{"compound": "reaction RuH2(PF3)4* → RuH2(PF3)3* + PF3* on Ru/Si-terminated CsCl-type RuSi(110)", "method": "r2SCAN+rVV10//rev-vdW-DF2", "remark": "this method puts whole depositions too far uphill", "reaction energy with each species adsorbed separately [eV]": -2.22}
{"compound": "CH3CH2CH2 on Cu(111)", "method": "r2SCAN+rVV10//rev-vdW-DF2", "remark": "the same calculation in rev-vdW-DF2 missed its lab check", "E_form using CH4 gas and H2 gas as references [eV]": 2.19}